Calculated properties

r2SCAN+rVV10 predicts that La6P2SeS3 (C2/m) has an occupied Se 4p band center relative to the Fermi level of -4.29 eV, a S 3p PDOS per atom integrated over occupied states of 4.5 and an occupied S 3p band center relative to the Fermi level of -4.54 eV.
HSE06 predicts that V(OH)F (P2_12_12_1) has a theoretical band-gap energy of 3.43 eV.
r2SCAN gives Ca2LaPt3 (Cmmm) a ratio of absorption cross-section to particle volume for a small sphere suspended in water at wavelengths of 400 to 700 nm of 22 μm²/μm³ and a ratio of absorption cross-section to particle volume for a small sphere suspended in water at wavelengths of 700 to 1350 nm of 6.1 μm²/μm³.
r2SCAN predicts that high-temperature LaIr2Si2 has an absorptive part of the interband relative permittivity at 3 eV of 12 and an absorptive part of the interband relative permittivity at 5 eV of 8.6.
r2SCAN+U predicts that MnNpCl5 (C2/c) has a magnetization M of 0.00 μB per atom.
r2SCAN gives CaYAl4 (F-43m) a shortest Al–Al bond length of 2.79 Å, a dNN(Ca–Al) of 3.28 Å and a dNN(Y–Al) of 3.28 Å.
HSE06 predicts that CmTaO4 (C2/c) has a theoretical Eg^dir of 5.53 eV and a theoretical energy gap including spin-orbit interaction of 4.88 eV.
r2SCAN shifted to the HSE06 gap predicts that Ag2Sc2GeO6 (C2/m) has a direct optical absorption onset E_onset at 1 μm⁻¹ of 4.57 eV, a theoretical energy difference ΔE (absorption onset minus band gap) of 1.24 eV, a direct optical absorption onset E_onset at 10 μm⁻¹ of 5.11 eV, a 589 nm absorption coefficient due to k-conserving transitions of 0.00 per μm and a photovoltaic efficiency limit of a 0.5 μm film from direct optical transitions of 0.1 %.
r2SCAN gives CsGeH3 (Pnma) an electron band mass of 0.85 m_0.
r2SCAN shifted to the HSE06 gap predicts that LiTb2CuO2Se2 (P-4m2) has a long-wavelength limit of the optical refractive index n∞ of 2.43, a clamped-ion dielectric permittivity ε(∞) of 5.90, a refractive index at a wavelength of 589 nm of 2.56, a long-wavelength Δn of 0.095, a Δn(589 nm) of 0.128 and an Abbe number Vd of 14.
r2SCAN gives CuZrS3 (P2_1/m) a theoretical Eg^dir of 0.24 eV.
r2SCAN gives Sc2MgCo5B2 (P4/mbm) a mean Bader charge on scandium atoms of 1.54 e, a mean Bader charge on magnesium atoms of 1.55 e, a mean Bader charge on cobalt atoms of -0.71 e and a mean Bader charge on boron atoms of -0.55 e.
r2SCAN+U gives LiUO3 (R3c) a magnetization M of 0.00 μB per atom.
r2SCAN+rVV10 gives Ca2ZnO2Br2 (I4/mmm) a dNN(Zn–O) of 1.97 Å, a dNN(Ca–O) of 2.48 Å and a dNN(Zn–Br) of 2.86 Å.
r2SCAN+rVV10 gives Rb2Tl2Br5 (Ima2) a plasma frequency ωp of 1.76 eV, a r.m.s. Fermi speed of 6.34 ×10⁵ m/s, a bulk resistivity × electron mean free path of 102 ×10⁻¹⁶ Ω m², a minimum unscreened plasma frequency of 0.63 eV, a plasma frequency along the direction where it is highest of 2.22 eV and a figure of merit ρλ along the optimal transport axis of 67.1 ×10⁻¹⁶ Ω m².
r2SCAN predicts that Na3VO3Se (R3c) has an EFG tensor eigenvalue Vzz for Na of -0.95 ×10²¹ V/m², an EFG asymmetry parameter η at the Na site of 0.09, a magnitude of the Na quadrupole coupling constant of 2.39 MHz, a highest-frequency Na NQR line of 1.20 MHz, an EFG tensor eigenvalue Vzz for V of 6.54 ×10²¹ V/m² and an EFG asymmetry parameter η at the V site of 0.00.
r2SCAN+rVV10 shifted to the HSE06 gap predicts that SmYBr3 (C2/m) (remark: 4f levels left out) has a theoretical energy difference ΔE (absorption onset minus band gap) of 0.17 eV, a direct optical absorption onset E_onset at 10 μm⁻¹ of 1.39 eV, a 589 nm absorption coefficient due to k-conserving transitions of 20 per μm and a photovoltaic efficiency limit of a 0.5 μm film from direct optical transitions of 27.7 %.
r2SCAN predicts that Sc2Co2Ge (C2/c) (remark: metallic, and in good metals electrons carry most of the heat) has a K/G of 2.29, a compressional wave velocity of 5.54 km s⁻¹, a shear sound velocity of 2.91 km s⁻¹, a Debye sound velocity vD of 3.26 km s⁻¹, a ΘD of 387 K and a minimum phonon thermal conductivity of 1.0 W/(m·K).
r2SCAN gives TiTa2C3 (Immm) a hyperbolic bandwidth of 0.00 eV and a mean imaginary part of the interband dielectric function from 800 to 2500 nm of 13.
r2SCAN predicts that SrCa4Zn5 (P4/mmm) has a formation enthalpy of -0.21 eV per atom.
r2SCAN predicts that Y2NiPtSi4 (Amm2) has a mean Bader charge on yttrium atoms of 1.72 e, a mean Bader charge on nickel atoms of -0.98 e, a mean Bader charge on platinum atoms of -2.33 e and a mean Bader charge on silicon atoms of -0.03 e.
r2SCAN predicts that AcAlOsO6 (P312) has an electron DOS mass mde of 2.8 m_0, an effective density of states for electrons at room temperature of 1.2e+20 per cm³, a spacing of the two lowest conduction bands in the spin channel of the CBM of 0.02 eV, an effective mass of holes of 15 m_0, a mdh* of 17 m_0 and a hole effective density of states (Nv) at room temperature of 1.7e+21 per cm³.
r2SCAN predicts that Y3Mg2C (Cmmm) has a N_4d(EF) of Y in states/(eV·Y atom) of 0.81 and a N_2p(EF) of C in states/(eV·C atom) of 0.10.
r2SCAN gives Rh4SiAs3 (Pm) (remark: metallic, and in good metals electrons carry most of the heat) a K/G of 2.34, a compressional wave velocity of 5.58 km s⁻¹, a shear sound velocity of 2.91 km s⁻¹, a Debye sound velocity vD of 3.26 km s⁻¹, a ΘD of 392 K and a minimum phonon thermal conductivity of 1.0 W/(m·K).